Relaxed structures from a DFT study of interstitial Li at the Si core of the basal 90° Shockley partial in SiC (P63mc)

They can include metastable forms and reference structures, such as a clean host or a free molecule. Learned potentials proposed many of the starting structures, and made any amorphous part.

The defect in the dipole's cell (C448LiSi448, charge +2, net moment 1 μB), relaxed in r2SCAN:
897
Lattice="19.5304 -20.1947 -1.4829 17.7455 20.1947 1.5496 0 0 12.3107" pbc="T T T"
C 7.01 -2.978 -0.084
Si 5.332 -2.253 -0.104
C 19.101 -17.97 -0.033
Si 20.903 -17.346 -0.035
C 20.983 -15.452 -0.01
C 15.687 -15.423 -0.012
Si 17.465 -14.799 -0.007
Si 22.777 -14.829 -0.004
C 17.498 -12.908 0.014
C 22.814 -12.923 0.022
Si 15.737 -12.273 0.015
Si 21.042 -12.289 0.021
Si 26.389 -12.32 0.045
C 10.429 -10.412 0.024
C 15.735 -10.396 0.034
C 21.051 -10.393 0.04
Si 13.963 -9.775 0.034
Si 19.271 -9.762 0.041
Si 24.619 -9.756 0.049
C 8.647 -7.949 0.005
Si 10.419 -7.353 0.038
C 31.811 -5.317 0.03
Si 6.933 -4.85 -0.033
Si 28.179 -4.594 0.036
C 33.729 -2.81 -0.004
C 28.166 -2.61 0.001
Si 31.964 -2.157 -0.017
C 26.399 -10.4 0.051
C 13.94 -7.899 0.052
C 19.249 -7.864 0.06
C 24.615 -7.836 0.064
C 29.973 -7.829 0.052
Si 15.694 -7.258 0.061
Si 21.02 -7.236 0.066
Si 26.399 -7.192 0.066
C 10.411 -5.505 0.062
C 15.642 -5.375 0.085
C 20.967 -5.341 0.086
C 26.383 -5.264 0.08
Si 12.136 -4.816 0.085
Si 17.387 -4.729 0.09
Si 22.734 -4.701 0.095
C 12.082 -2.932 0.132
C 17.274 -2.836 0.115
C 22.624 -2.801 0.121
Si 15.476 -2.218 0.124
Si 20.787 -2.191 0.118
Si 26.231 -2.095 0.132
C 20.58 -0.306 0.138
Si 18.765 0.324 0.129
Si 10.318 -2.406 0.156
C 15.256 -0.334 0.151
Si 13.425 0.279 0.198
Si 24.034 0.379 0.187
C 25.842 -0.227 0.272
C 9.896 -0.573 0.452
C 8.309 -0.557 1.101
C 29.531 -0.195 1.322
C 4.435 -2.875 1.447
Si 7.889 -2.39 1.442
C 2.929 -0.318 1.412
Si 4.759 0.292 1.365
Si 31.408 0.407 1.442
C 4.938 2.183 1.429
Si 6.778 2.766 1.438
Si 18.249 -17.331 1.508
C 23.657 -15.472 1.531
C 18.327 -15.441 1.528
Si 14.837 -14.772 1.531
Si 20.112 -14.813 1.532
Si 7.766 -7.346 1.538
C 7.778 -5.492 1.521
C 30.987 -2.754 1.533
Si 2.713 -2.213 1.451
Si 34.669 -2.187 1.527
Si 29.192 -2.078 1.509
C 34.872 -0.292 1.493
Si 36.685 0.334 1.502
C 31.577 2.282 1.505
Si 33.365 2.889 1.515
Si 28.177 3.027 1.52
C 6.82 4.675 1.494
C 28.18 4.866 1.543
Si 29.952 5.458 1.539
Si 10.431 10.431 1.544
C 15.799 12.31 1.531
C 21.099 12.285 1.534
Si 17.585 12.932 1.528
Si 22.87 12.89 1.535
Si 12.243 12.969 1.529
C 17.643 14.825 1.506
C 22.907 14.765 1.511
Si 14.1 15.483 1.504
Si 19.435 15.452 1.501
C 19.552 17.35 1.47
Si 17.81 17.995 1.471
C 14.856 -12.893 1.551
C 20.15 -12.914 1.555
C 25.488 -12.948 1.577
Si 13.093 -12.266 1.552
Si 18.384 -12.283 1.556
Si 23.712 -12.3 1.567
C 13.087 -10.403 1.568
C 18.388 -10.394 1.575
C 23.724 -10.392 1.583
Si 11.313 -9.801 1.566
Si 16.613 -9.764 1.576
Si 21.941 -9.76 1.583
Si 27.292 -9.756 1.594
C 11.301 -7.942 1.577
C 16.587 -7.875 1.596
C 21.927 -7.853 1.601
C 27.296 -7.824 1.601
Si 13.052 -7.295 1.593
Si 18.349 -7.245 1.602
Si 23.705 -7.219 1.606
Si 29.081 -7.183 1.589
C 13.017 -5.423 1.619
C 18.293 -5.356 1.624
C 23.666 -5.313 1.625
C 29.091 -5.242 1.577
Si 9.54 -4.915 1.602
Si 14.749 -4.751 1.629
Si 20.049 -4.718 1.629
Si 25.445 -4.659 1.629
Si 30.923 -4.666 1.564
C 10.51 2.085 1.648
C 15.939 2.202 1.649
C 21.255 2.23 1.643
C 26.441 2.385 1.628
Si 12.303 2.769 1.647
Si 17.698 2.839 1.638
Si 22.985 2.887 1.64
C 12.238 4.672 1.604
C 17.616 4.726 1.61
C 22.924 4.764 1.608
Si 8.627 5.284 1.561
Si 14.02 5.331 1.603
Si 19.376 5.369 1.605
Si 24.663 5.439 1.594
C 8.636 7.217 1.555
C 13.992 7.239 1.578
C 19.34 7.259 1.582
C 24.644 7.303 1.577
C 29.954 7.321 1.56
Si 12.204 7.861 1.569
Si 17.557 7.881 1.578
Si 22.868 7.901 1.578
Si 28.181 7.929 1.563
C 12.207 9.776 1.551
C 17.55 9.771 1.557
C 22.857 9.769 1.562
Si 15.776 10.407 1.551
Si 21.088 10.4 1.555
Si 26.397 10.386 1.566
C 9.556 -3.086 1.666
C 14.649 -2.859 1.66
C 19.934 -2.823 1.652
C 25.358 -2.749 1.666
Si 12.864 -2.259 1.681
Si 18.12 -2.203 1.653
Si 23.489 -2.165 1.665
C 17.921 -0.317 1.668
C 23.236 -0.281 1.716
Si 16.103 0.31 1.681
Si 21.417 0.342 1.679
C 12.577 -0.377 1.763
Si 26.564 0.559 1.812
Si 10.703 0.186 1.892
Si 7.492 0.207 2.747
C 5.619 -0.36 2.875
Si 28.909 0.571 2.877
C 19.102 -17.97 3.044
Si 20.904 -17.346 3.043
Si 6.933 -4.85 3.045
C 7.01 -2.978 2.993
Si 5.332 -2.253 2.974
C 32.22 -0.262 2.983
Si 2.074 0.321 2.959
Si 34.038 0.353 3.025
C 7.685 2.105 2.967
C 2.24 2.212 2.982
Si 4.057 2.825 2.976
Si 5.931 5.329 3.034
C 14.974 14.842 3.046
C 20.288 14.808 3.045
Si 22.07 15.424 3.041
Si 16.779 15.465 3.041
C 16.891 17.364 3.015
C 20.983 -15.452 3.067
C 15.689 -15.423 3.065
Si 17.467 -14.799 3.07
Si 22.777 -14.829 3.074
C 17.499 -12.907 3.091
C 22.814 -12.923 3.1
Si 15.738 -12.273 3.093
Si 21.042 -12.289 3.098
Si 26.389 -12.32 3.123
C 10.428 -10.412 3.102
C 15.735 -10.395 3.111
C 21.051 -10.393 3.117
C 26.399 -10.4 3.129
Si 13.963 -9.775 3.111
Si 19.271 -9.762 3.118
Si 24.619 -9.756 3.126
C 8.647 -7.949 3.083
C 13.94 -7.898 3.129
C 19.249 -7.865 3.138
C 24.615 -7.835 3.141
C 29.973 -7.829 3.129
Si 10.419 -7.353 3.115
Si 15.694 -7.258 3.138
Si 21.02 -7.236 3.142
Si 26.399 -7.191 3.142
C 10.411 -5.505 3.139
C 31.811 -5.317 3.105
Si 28.182 -4.597 3.116
C 33.73 -2.81 3.071
C 28.174 -2.618 3.086
Si 31.966 -2.155 3.058
C 34.202 2.24 3.051
C 29.001 2.396 3.054
Si 9.544 2.691 3.139
Si 30.778 2.956 3.055
C 9.528 4.625 3.118
C 14.936 4.71 3.148
C 20.278 4.738 3.148
C 25.551 4.832 3.132
C 30.81 4.819 3.076
Si 11.32 5.294 3.133
Si 16.708 5.354 3.143
Si 22.028 5.389 3.142
Si 27.305 5.476 3.092
C 11.311 7.219 3.11
C 16.672 7.252 3.12
C 21.996 7.27 3.12
C 27.296 7.33 3.1
Si 9.531 7.86 3.095
Si 14.884 7.872 3.114
Si 20.218 7.887 3.117
Si 25.52 7.92 3.111
C 9.537 9.785 3.083
C 14.882 9.772 3.093
C 20.207 9.769 3.098
C 25.511 9.776 3.105
Si 13.105 10.413 3.087
Si 18.437 10.405 3.092
Si 23.737 10.391 3.098
C 13.126 12.328 3.07
C 18.457 12.3 3.07
C 23.738 12.261 3.079
Si 14.921 12.943 3.066
Si 20.234 12.92 3.068
C 15.642 -5.375 3.162
C 20.967 -5.341 3.163
C 26.384 -5.263 3.156
Si 12.136 -4.817 3.162
Si 17.387 -4.729 3.167
Si 22.734 -4.702 3.168
C 12.082 -2.932 3.21
C 17.274 -2.836 3.189
C 22.623 -2.802 3.197
Si 10.318 -2.406 3.234
Si 15.476 -2.219 3.201
Si 20.788 -2.192 3.192
Si 26.252 -2.1 3.197
C 15.256 -0.334 3.229
C 20.581 -0.306 3.21
Si 18.766 0.324 3.203
C 13.246 2.171 3.199
C 18.608 2.215 3.181
C 23.877 2.265 3.185
Si 15.018 2.818 3.183
Si 20.354 2.856 3.175
Si 25.576 2.981 3.178
Si 13.425 0.279 3.275
Si 24.06 0.388 3.251
C 25.928 -0.218 3.36
C 9.896 -0.573 3.53
C 8.309 -0.557 4.178
C 29.626 -0.201 4.408
Si 4.759 0.292 4.442
C 4.435 -2.875 4.525
Si 7.889 -2.39 4.519
Si 2.713 -2.213 4.528
C 2.929 -0.318 4.489
Si 31.433 0.395 4.522
C 4.938 2.183 4.507
Si 6.778 2.766 4.515
C 19.552 17.35 4.547
Si 17.811 17.995 4.548
C 18.003 19.891 4.522
Si 18.25 -17.331 4.586
C 23.657 -15.472 4.609
C 18.329 -15.441 4.605
Si 14.839 -14.77 4.609
Si 20.113 -14.812 4.61
C 14.858 -12.891 4.628
C 20.151 -12.914 4.633
Si 13.095 -12.264 4.63
Si 18.384 -12.283 4.634
Si 23.712 -12.3 4.645
C 13.088 -10.402 4.646
Si 11.313 -9.801 4.644
Si 7.765 -7.346 4.615
C 7.778 -5.492 4.599
Si 30.929 -4.669 4.643
C 31 -2.762 4.611
Si 34.67 -2.187 4.604
Si 29.22 -2.07 4.582
C 34.874 -0.291 4.568
Si 36.686 0.334 4.578
C 31.587 2.278 4.583
Si 33.369 2.888 4.594
Si 28.17 3.039 4.621
C 6.82 4.675 4.571
C 28.181 4.876 4.622
Si 8.627 5.284 4.638
Si 29.953 5.462 4.622
C 8.636 7.217 4.633
C 29.955 7.325 4.639
Si 12.204 7.861 4.647
Si 28.181 7.93 4.641
C 12.207 9.776 4.628
C 17.55 9.771 4.634
C 22.856 9.769 4.639
Si 10.431 10.431 4.621
Si 15.776 10.407 4.628
Si 21.088 10.4 4.633
Si 26.397 10.386 4.643
C 15.799 12.31 4.608
C 21.099 12.285 4.611
Si 17.585 12.932 4.605
Si 22.87 12.89 4.612
Si 12.243 12.969 4.606
C 17.643 14.825 4.583
C 22.907 14.765 4.589
Si 14.1 15.483 4.581
Si 19.435 15.452 4.578
C 25.488 -12.947 4.654
C 18.387 -10.395 4.653
C 23.725 -10.392 4.661
Si 16.613 -9.764 4.654
Si 21.941 -9.76 4.66
Si 27.292 -9.756 4.671
C 11.301 -7.942 4.654
C 16.586 -7.875 4.674
C 21.927 -7.854 4.678
C 27.296 -7.823 4.678
Si 13.052 -7.295 4.67
Si 18.348 -7.246 4.679
Si 23.705 -7.222 4.681
Si 29.082 -7.184 4.668
C 13.017 -5.423 4.697
C 18.292 -5.357 4.701
C 23.666 -5.316 4.7
C 29.094 -5.243 4.656
Si 9.54 -4.915 4.68
Si 14.749 -4.751 4.706
Si 20.046 -4.721 4.704
Si 25.446 -4.662 4.702
C 9.556 -3.085 4.744
C 14.65 -2.859 4.738
C 19.926 -2.825 4.723
C 25.36 -2.749 4.731
Si 18.116 -2.203 4.728
Si 23.491 -2.168 4.733
C 17.923 -0.317 4.744
Si 21.417 0.343 4.743
C 10.51 2.085 4.726
C 15.94 2.202 4.726
C 21.255 2.23 4.718
C 26.438 2.395 4.718
Si 12.303 2.769 4.724
Si 17.699 2.839 4.715
Si 22.983 2.892 4.714
C 12.237 4.672 4.681
C 17.616 4.726 4.687
C 22.924 4.766 4.684
Si 14.02 5.331 4.68
Si 19.377 5.368 4.683
Si 24.664 5.441 4.671
C 13.992 7.239 4.656
C 19.34 7.258 4.66
C 24.644 7.304 4.653
Si 17.557 7.881 4.655
Si 22.868 7.901 4.655
Si 12.864 -2.259 4.758
C 12.577 -0.377 4.841
C 23.243 -0.283 4.773
Si 16.103 0.31 4.758
Si 10.703 0.186 4.97
Si 26.657 0.563 4.958
Si 7.492 0.207 5.825
Si 28.853 0.561 5.914
C 5.618 -0.359 5.953
Si 2.074 0.321 6.037
C 7.685 2.105 6.045
C 19.103 -17.97 6.122
Si 20.904 -17.346 6.121
C 20.984 -15.452 6.145
C 15.691 -15.423 6.143
Si 17.467 -14.799 6.148
Si 6.933 -4.85 6.123
C 7.01 -2.978 6.071
Si 5.332 -2.253 6.052
Si 31.974 -2.155 6.137
C 32.241 -0.265 6.065
Si 34.045 0.351 6.105
C 2.24 2.212 6.06
C 34.207 2.24 6.129
C 29.017 2.404 6.13
Si 4.057 2.825 6.054
Si 30.779 2.955 6.132
Si 5.931 5.329 6.112
C 13.126 12.328 6.147
C 18.457 12.3 6.148
Si 14.921 12.942 6.143
Si 20.234 12.92 6.146
C 14.975 14.841 6.123
C 20.288 14.808 6.122
Si 22.07 15.424 6.118
Si 16.78 15.464 6.118
C 16.892 17.363 6.093
Si 22.777 -14.829 6.151
C 17.499 -12.907 6.169
C 22.814 -12.923 6.178
Si 15.739 -12.272 6.17
Si 21.042 -12.289 6.176
Si 26.389 -12.32 6.201
C 10.428 -10.411 6.18
C 15.735 -10.395 6.189
C 21.051 -10.393 6.195
C 26.399 -10.399 6.207
Si 13.963 -9.775 6.189
Si 19.27 -9.764 6.196
Si 24.619 -9.756 6.204
C 8.647 -7.948 6.161
C 13.94 -7.898 6.207
C 19.247 -7.867 6.215
C 24.615 -7.834 6.219
C 29.974 -7.829 6.207
Si 10.419 -7.353 6.193
Si 15.694 -7.258 6.216
Si 21.017 -7.241 6.22
Si 26.399 -7.191 6.22
C 10.411 -5.505 6.217
C 15.642 -5.375 6.24
C 20.961 -5.348 6.24
C 26.384 -5.259 6.233
C 31.813 -5.319 6.184
Si 12.137 -4.817 6.24
Si 17.387 -4.729 6.244
Si 22.726 -4.719 6.237
Si 28.186 -4.597 6.192
C 33.735 -2.813 6.15
C 28.181 -2.609 6.158
Si 26.268 -2.111 6.246
Si 9.544 2.691 6.216
Si 25.572 2.991 6.25
C 9.528 4.625 6.196
C 14.936 4.71 6.225
C 20.278 4.737 6.226
C 25.547 4.841 6.212
C 30.815 4.822 6.154
Si 11.32 5.294 6.21
Si 16.708 5.354 6.221
Si 22.028 5.39 6.22
Si 27.303 5.481 6.171
C 11.311 7.219 6.188
C 16.672 7.252 6.197
C 21.997 7.27 6.198
C 27.296 7.334 6.178
Si 9.531 7.86 6.172
Si 14.884 7.872 6.192
Si 20.218 7.887 6.195
Si 25.52 7.922 6.189
C 9.537 9.786 6.161
C 14.882 9.772 6.171
C 20.207 9.769 6.175
C 25.51 9.777 6.183
Si 13.105 10.413 6.164
Si 18.437 10.405 6.169
Si 23.736 10.391 6.176
C 23.738 12.262 6.157
C 12.082 -2.933 6.288
C 17.275 -2.836 6.267
C 22.596 -2.82 6.25
Si 10.318 -2.406 6.312
Si 15.476 -2.219 6.279
Si 20.769 -2.194 6.261
C 15.256 -0.334 6.306
C 20.589 -0.307 6.284
Si 18.767 0.324 6.279
Si 24.028 0.408 6.302
C 13.246 2.171 6.276
C 18.609 2.214 6.258
C 23.868 2.275 6.263
Si 15.018 2.818 6.26
Si 20.354 2.854 6.253
C 25.869 -0.203 6.43
Si 13.425 0.279 6.353
C 9.896 -0.573 6.607
C 8.309 -0.557 7.256
C 29.632 -0.197 7.472
Si 4.759 0.293 7.52
C 4.435 -2.874 7.603
Si 7.889 -2.39 7.597
Si 2.712 -2.213 7.606
C 2.928 -0.318 7.567
C 34.879 -0.292 7.649
Si 31.427 0.389 7.59
C 4.937 2.183 7.585
Si 6.778 2.766 7.593
C 6.82 4.675 7.649
C 19.552 17.35 7.624
Si 17.811 17.995 7.626
C 18.003 19.891 7.6
Si 18.25 -17.331 7.663
C 23.657 -15.472 7.686
C 18.329 -15.441 7.683
Si 14.839 -14.77 7.685
Si 20.113 -14.813 7.687
C 14.858 -12.891 7.706
C 20.151 -12.914 7.71
C 25.488 -12.947 7.732
Si 13.095 -12.264 7.708
Si 18.384 -12.283 7.712
Si 23.712 -12.3 7.722
C 13.088 -10.402 7.724
C 18.387 -10.395 7.731
C 23.724 -10.392 7.738
Si 11.313 -9.801 7.722
Si 16.612 -9.764 7.732
Si 21.941 -9.761 7.738
Si 27.292 -9.756 7.749
C 11.301 -7.942 7.733
Si 7.765 -7.346 7.693
Si 13.052 -7.295 7.748
Si 29.082 -7.184 7.745
C 7.778 -5.492 7.676
C 29.095 -5.242 7.733
Si 30.93 -4.668 7.72
C 31 -2.762 7.689
Si 34.673 -2.187 7.683
Si 29.222 -2.057 7.66
Si 36.686 0.334 7.658
C 31.592 2.276 7.659
Si 33.369 2.887 7.671
Si 28.183 3.049 7.687
C 28.185 4.884 7.699
Si 8.627 5.284 7.716
Si 24.662 5.444 7.75
Si 29.956 5.465 7.697
C 8.636 7.217 7.71
C 13.993 7.239 7.733
C 19.34 7.258 7.737
C 24.643 7.307 7.732
C 29.956 7.328 7.716
Si 12.204 7.861 7.725
Si 17.558 7.881 7.733
Si 22.867 7.902 7.733
Si 28.182 7.931 7.719
C 12.207 9.776 7.706
C 17.551 9.771 7.712
C 22.856 9.769 7.717
Si 10.431 10.431 7.699
Si 15.776 10.406 7.706
Si 21.087 10.4 7.711
Si 26.397 10.387 7.721
C 15.799 12.309 7.686
C 21.099 12.285 7.689
Si 17.585 12.931 7.683
Si 22.87 12.89 7.69
Si 12.244 12.968 7.684
C 17.643 14.825 7.661
C 22.907 14.765 7.666
Si 14.103 15.481 7.66
Si 19.435 15.452 7.656
C 16.586 -7.875 7.752
C 21.926 -7.854 7.756
C 27.296 -7.822 7.756
Si 18.348 -7.246 7.757
Si 23.704 -7.221 7.761
C 13.017 -5.423 7.775
C 18.292 -5.357 7.779
C 23.661 -5.31 7.78
Si 9.54 -4.915 7.757
Si 14.749 -4.751 7.784
Si 20.047 -4.722 7.784
Si 25.446 -4.667 7.782
C 9.556 -3.085 7.822
C 14.65 -2.859 7.816
C 19.931 -2.824 7.806
C 25.357 -2.76 7.82
Si 12.865 -2.259 7.836
Si 18.116 -2.203 7.808
Si 23.376 -2.245 7.813
C 17.925 -0.317 7.821
Si 16.104 0.31 7.835
Si 21.411 0.339 7.83
C 10.51 2.085 7.803
C 15.94 2.202 7.804
C 21.253 2.226 7.798
C 26.44 2.423 7.791
Si 12.303 2.769 7.802
Si 17.699 2.839 7.793
Si 22.978 2.892 7.796
C 12.238 4.672 7.759
C 17.616 4.726 7.765
C 22.922 4.766 7.763
Si 14.02 5.331 7.758
Si 19.377 5.368 7.76
Li 25.071 -0.894 7.926
C 12.577 -0.377 7.918
C 23.232 -0.296 7.865
Si 10.703 0.186 8.047
Si 26.709 0.619 8.042
Si 7.492 0.207 8.903
C 5.618 -0.36 9.031
Si 28.873 0.564 8.976
C 7.01 -2.978 9.149
Si 5.332 -2.253 9.129
C 32.238 -0.264 9.142
Si 2.073 0.321 9.116
C 7.685 2.105 9.123
C 2.239 2.212 9.138
Si 4.056 2.825 9.132
C 19.101 -17.97 9.201
Si 20.903 -17.346 9.199
C 20.983 -15.452 9.223
C 15.69 -15.423 9.22
Si 17.466 -14.799 9.225
Si 22.777 -14.829 9.229
C 17.499 -12.908 9.247
Si 15.738 -12.273 9.248
C 8.647 -7.949 9.238
Si 6.933 -4.85 9.2
C 33.735 -2.813 9.228
C 28.184 -2.615 9.241
Si 31.973 -2.154 9.214
Si 34.041 0.351 9.182
C 34.207 2.24 9.207
C 29.02 2.406 9.202
Si 30.782 2.956 9.204
C 30.816 4.823 9.23
Si 5.931 5.329 9.189
Si 27.302 5.481 9.248
Si 9.531 7.86 9.25
C 9.537 9.786 9.238
C 14.883 9.772 9.248
Si 13.106 10.413 9.242
Si 18.437 10.405 9.247
C 13.127 12.327 9.226
C 18.457 12.3 9.225
C 23.738 12.262 9.234
Si 14.921 12.942 9.221
Si 20.233 12.92 9.224
C 14.975 14.84 9.202
C 20.288 14.808 9.2
Si 22.069 15.424 9.196
Si 16.78 15.464 9.196
C 16.894 17.363 9.171
C 22.814 -12.923 9.255
Si 21.042 -12.289 9.254
Si 26.389 -12.32 9.278
C 10.428 -10.412 9.258
C 15.735 -10.395 9.267
C 21.051 -10.393 9.273
C 26.399 -10.399 9.284
Si 13.963 -9.775 9.267
Si 19.27 -9.764 9.274
Si 24.619 -9.756 9.281
C 13.94 -7.898 9.285
C 19.247 -7.867 9.293
C 24.614 -7.834 9.297
C 29.973 -7.829 9.285
Si 10.419 -7.353 9.271
Si 15.694 -7.258 9.294
Si 21.016 -7.241 9.299
Si 26.399 -7.191 9.298
C 10.411 -5.505 9.295
C 15.642 -5.375 9.318
C 20.961 -5.348 9.32
C 26.383 -5.26 9.312
C 31.813 -5.319 9.262
Si 12.137 -4.817 9.318
Si 17.388 -4.729 9.323
Si 22.725 -4.719 9.334
Si 28.187 -4.6 9.271
C 17.276 -2.836 9.347
C 18.607 2.215 9.336
C 23.865 2.277 9.343
Si 9.544 2.691 9.294
Si 15.018 2.818 9.338
Si 20.352 2.855 9.333
Si 25.569 2.994 9.328
C 9.528 4.625 9.273
C 14.937 4.71 9.303
C 20.277 4.737 9.304
C 25.546 4.843 9.291
Si 11.32 5.295 9.288
Si 16.708 5.354 9.299
Si 22.027 5.39 9.299
C 11.311 7.219 9.265
C 16.672 7.252 9.275
C 21.996 7.271 9.276
C 27.295 7.334 9.256
Si 14.884 7.872 9.269
Si 20.218 7.887 9.273
Si 25.519 7.922 9.268
C 20.207 9.769 9.253
C 25.51 9.778 9.261
Si 23.736 10.391 9.253
C 12.083 -2.933 9.365
C 22.594 -2.821 9.372
Si 10.318 -2.406 9.389
Si 15.477 -2.219 9.357
Si 20.767 -2.193 9.356
Si 26.285 -2.134 9.408
C 15.257 -0.334 9.384
C 20.581 -0.307 9.366
Si 13.425 0.279 9.43
Si 18.764 0.324 9.359
C 13.246 2.171 9.354
C 25.856 -0.214 9.513
Si 24.015 0.416 9.464
C 9.896 -0.573 9.685
C 8.309 -0.557 10.334
C 29.624 -0.199 10.546
C 2.929 -0.318 10.645
Si 4.759 0.292 10.598
Si 18.248 -17.331 10.742
C 4.435 -2.875 10.68
Si 7.889 -2.39 10.674
Si 2.712 -2.213 10.684
Si 29.221 -2.062 10.742
C 34.868 -0.291 10.731
Si 36.682 0.334 10.738
Si 31.418 0.391 10.663
C 4.937 2.183 10.662
C 31.589 2.276 10.736
Si 6.778 2.766 10.671
Si 33.367 2.886 10.747
C 6.82 4.675 10.727
C 17.643 14.825 10.739
C 22.907 14.765 10.744
Si 14.102 15.481 10.737
Si 19.435 15.453 10.734
C 19.552 17.35 10.703
Si 17.81 17.995 10.704
C 18.001 19.892 10.68
C 23.657 -15.472 10.764
C 18.327 -15.441 10.761
Si 14.837 -14.771 10.762
Si 20.112 -14.813 10.765
C 14.857 -12.893 10.783
C 20.15 -12.914 10.788
C 25.488 -12.947 10.81
Si 13.093 -12.266 10.785
Si 18.384 -12.283 10.789
Si 23.712 -12.3 10.8
C 13.087 -10.403 10.802
C 18.387 -10.395 10.809
C 23.724 -10.392 10.816
Si 11.313 -9.801 10.799
Si 16.613 -9.764 10.81
Si 21.941 -9.761 10.816
Si 27.292 -9.756 10.827
C 11.301 -7.942 10.81
C 16.586 -7.875 10.829
C 21.926 -7.854 10.834
C 27.296 -7.823 10.834
Si 7.766 -7.346 10.771
Si 13.052 -7.295 10.826
Si 18.348 -7.246 10.835
Si 23.704 -7.223 10.84
Si 29.081 -7.184 10.823
C 7.778 -5.492 10.754
C 29.094 -5.244 10.811
Si 9.54 -4.915 10.835
Si 30.928 -4.669 10.798
C 30.999 -2.763 10.766
Si 34.668 -2.187 10.761
Si 28.172 3.035 10.757
C 12.238 4.672 10.837
C 17.616 4.726 10.843
C 22.922 4.768 10.843
C 28.18 4.875 10.775
Si 8.627 5.284 10.794
Si 14.02 5.331 10.836
Si 19.377 5.368 10.839
Si 24.662 5.444 10.828
Si 29.953 5.461 10.772
C 8.636 7.217 10.788
C 13.993 7.239 10.811
C 19.34 7.258 10.815
C 24.644 7.306 10.811
C 29.955 7.324 10.793
Si 12.204 7.861 10.802
Si 17.557 7.881 10.811
Si 22.867 7.901 10.812
Si 28.181 7.93 10.797
C 12.207 9.776 10.784
C 17.55 9.771 10.79
C 22.856 9.769 10.795
Si 10.431 10.431 10.777
Si 15.776 10.406 10.784
Si 21.087 10.4 10.789
Si 26.397 10.386 10.799
C 15.799 12.31 10.764
C 21.099 12.285 10.767
Si 17.585 12.931 10.761
Si 22.87 12.89 10.768
Si 12.244 12.968 10.762
C 13.017 -5.423 10.852
C 18.292 -5.357 10.858
C 23.664 -5.317 10.861
Si 14.749 -4.751 10.862
Si 20.046 -4.72 10.865
Si 25.443 -4.666 10.865
C 9.556 -3.086 10.899
C 14.65 -2.859 10.894
C 19.927 -2.824 10.891
C 25.353 -2.757 10.906
Si 12.865 -2.259 10.914
Si 18.116 -2.203 10.889
Si 23.483 -2.166 10.899
C 17.923 -0.317 10.9
Si 16.103 0.31 10.914
Si 21.405 0.342 10.915
C 10.511 2.085 10.881
C 15.94 2.202 10.882
C 21.25 2.23 10.877
C 26.433 2.394 10.86
Si 12.303 2.769 10.88
Si 17.698 2.839 10.872
Si 22.978 2.894 10.88
C 12.577 -0.377 10.996
C 23.214 -0.283 10.955
Si 10.703 0.186 11.125
Si 26.622 0.555 11.092
Si 7.492 0.207 11.98
Si 28.825 0.56 12.023
C 5.619 -0.36 12.108
C 32.208 -0.264 12.228
Si 2.073 0.321 12.193
C 7.685 2.105 12.2
C 2.24 2.212 12.215
Si 4.057 2.825 12.209
C 16.891 17.364 12.249
Si 34.032 0.354 12.266
C 34.201 2.24 12.286
C 29.01 2.395 12.274
Si 30.773 2.953 12.275
C 30.812 4.819 12.306
Si 5.931 5.329 12.267
Si 27.303 5.475 12.324
C 11.311 7.219 12.343
C 27.296 7.329 12.334
Si 9.531 7.86 12.327
Si 14.884 7.872 12.347
Si 25.52 7.921 12.346
C 9.537 9.786 12.316
C 14.882 9.772 12.326
C 20.207 9.769 12.331
C 25.511 9.776 12.339
Si 13.105 10.413 12.32
Si 18.437 10.405 12.325
Si 23.737 10.391 12.331
C 13.126 12.328 12.304
C 18.457 12.3 12.303
C 23.738 12.261 12.312
Si 14.921 12.942 12.3
Si 20.234 12.92 12.301
C 14.974 14.841 12.28
C 20.288 14.808 12.278
Si 22.069 15.424 12.274
Si 16.779 15.465 12.274
C 13.246 2.171 12.432
C 18.607 2.215 12.415
C 23.871 2.263 12.418
Si 9.544 2.691 12.372
Si 15.018 2.818 12.416
Si 20.353 2.856 12.412
Si 25.569 2.983 12.393
C 9.528 4.625 12.351
C 14.936 4.71 12.381
C 20.277 4.738 12.383
C 25.549 4.834 12.367
Si 11.32 5.294 12.366
Si 16.708 5.354 12.377
Si 22.027 5.39 12.378
C 16.672 7.252 12.353
C 21.996 7.271 12.354
Si 20.218 7.887 12.351
C 18.003 19.891 13.756
